First-principles data

1. rhombohedral Al₅GaAsP₅ (R3): HSE06 computed VBM–CBM gap 2.5 eV
2. rhombohedral Nb₂AuC (R3m): PBEsol Debye temperature Θ_D from the average sound velocity 347.4 K
3. tetragonal Cu₂Bi₂O₂SSe (P4mm), sheet, 1 ML: r²SCAN+D3(BJ) ΔE_f -0.5 eV per atom
4. Sr2GaTaO6 (Fm-3m), neutral Sr vacancy, 40-atom cell, from the pure elements: MS-PBEl (remark: doubtful: it includes the strain energy of another functional's geometry) defect formation enthalpy ΔH_f 8.6 eV
5. tetragonal Pd₈Zn₂Se (P4/mmm), P dopant on a Se site, 1/4 substitution: r²SCAN substitution energy -1.0 eV
6. hexagonal CaPt₄Al₆ (P-6m2), Hg dopant on an Al site (5-fold site), 1/18 substitution: HSE06 substitution energy 1.8 eV
7. Ti4N (Cmmm), neutral N interstitial, 30-atom cell, Ti-rich: HSE06 (remark: doubtful: it includes the strain energy of another functional's geometry) defect formation enthalpy ΔH_f 0.1 eV
8. tetragonal NbRuCu (I4mm), (110) face, 9.1 Å slab: HSE06 work function Φ 4.6 eV
9. rhombohedral Sr₃MgAl₈ (R3m), Sn dopant on an Al site (site 2 of 4), 1/32 substitution: r²SCAN+D3(BJ)+SOC (remark: doubtful) electronic DOS in a window of about ±0.4 eV centered on the Fermi energy 0.493 states/eV per atom
10. TaWSe4 (P-6m2), neutral Ta vacancy, 24-atom cell: rev-vdW-DF2 electronic DOS in a window of about ±0.4 eV centered on the Fermi energy 0.303 states/eV per atom
11. cubic MgScCuZn (F-43m), (110) face, 6.8 Å slab: r²SCAN surface energy γ 1.3 J/m2
12. orthorhombic Zr₅Ti₃N₈ (Cmm2), neutral vacant Ti site (site 1 of 2), supercell size: 32 atoms: PBEsol electronic DOS in a window of about ±0.4 eV centered on the Fermi energy 0.330 states/eV per atom
13. triclinic Nb₃S₅ (P1): r²SCAN computed E_gap (HOMO-LUMO) 0.000 eV
14. monoclinic Pt₂Ni₃B₂ (C2/m), neutral vacant Ni site (4-fold site), supercell size: 35 atoms: vdW-DF2 electronic DOS in a window of about ±0.4 eV centered on the Fermi energy 0.561 states/eV per atom
15. tetragonal perovskite PbTiO₃, Sn dopant on a Pb site, 1/8 substitution: r²SCAN substitution energy 0.3 eV
16. monoclinic HfTa₂Nb₂C₅ (C2/m), (100) face, 10.6 Å slab: MACE-MPA-0 (machine-learned potential) surface energy γ 2.3 J/m2
17. hexagonal YH₂Cl (P6/mmm), neutral vacant Cl site, relative to the pure elements, supercell of 32 atoms: PBEsol defect formation enthalpy ΔH_f 4.1 eV
18. tetragonal Hf₃Ge₂ (P4/mbm), Cd dopant on a Hf site (4-fold site), 1/18 substitution: MS2 electronic DOS in a window of about ±0.4 eV centered on the Fermi energy 0.544 states/eV per atom
19. trigonal Sc₃Ir₂Co (P-3m1): MACE-MPA-0 (machine-learned potential) compression modulus 151 GPa
20. monoclinic Cu₂Ni₄Pd (Cm): r²SCAN average distance from Pd to its 12 nearest neighbors 2.556 angstrom, average distance from Ni to its 12 nearest neighbors 2.530 angstrom
21. tetragonal Pd₂Cu (I4/mmm), Ag dopant on a Cu site, 1/9 substitution: PBEsol substitution energy 0.4 eV
22. tetragonal Pt₅Au₄ (I4/mmm): r²SCAN+SOC mean atomic volume 16 Å³ per atom
23. AgZn2GaO4 (I-42m), neutral Zn vacancy, 32-atom cell, from the pure elements: HSE06 (remark: doubtful: it includes the strain energy of another functional's geometry) defect formation enthalpy ΔH_f 6.2 eV
24. monoclinic MgY₃Rh₈ (Cm), neutral vacant Y site (next to 3 Mg, 12 Rh and 1 Y), supercell size: 36 atoms: HSE06 electronic DOS in a window of about ±0.4 eV centered on the Fermi energy 0.540 states/eV per atom
25. monoclinic InGa₂B₂Sb₅ (Cm), neutral antisite Sb on the B sublattice (site 2 of 2), supercell size: 30 atoms: PBEsol electronic DOS in a window of about ±0.4 eV centered on the Fermi energy 0.190 states/eV per atom
26. monoclinic Bi₂Sb₄Se₃Te₆ (Cm): r²SCAN+D3(BJ) ΔE_f -0.2 eV per atom
27. anticotunnite Li₂O, Se dopant on an O site, 1/16 substitution: vdW-DF-cx computed largest eigenvalue gap in the neighborhood of the Fermi level 5.049 eV, computed E_gap (HOMO-LUMO) 5.049 eV [expt.: undoped Li2O (Fm-3m): band gap 8.0 eV (single crystal)]
28. monoclinic As₂S₂Se (P2₁/c), sheet, 2 ML: r²SCAN+D3(BJ) valence band maximum below the vacuum level 5.8 eV
29. Zn₂InAl₂, (100) film, thickness ≈ 10 Å, indices referred to the ordered cell, Tl substituted for the outermost In: PBEsol electronic DOS in a window of about ±0.2 eV centered on the Fermi energy 0.422 states/eV per atom
30. orthorhombic CsSnF₃ (Pnma): PET-MAD-S 1.6 (machine-learned potential) ΔE_f -2.7 eV per atom
31. Sc6IrAs2 (P-62m), (10-10) surface, 6.3 Å film: r²SCAN avg. NN distance r_NN 2.674 angstrom, film thickness (nucleus to nucleus) 4.752 angstrom, minimum nearest-neighbour distance 2.658 angstrom
32. Sc4GaN5 (Immm): LDA (remark: doubtful: it includes the strain energy of another functional's geometry) ΔE_f -2.1 eV per atom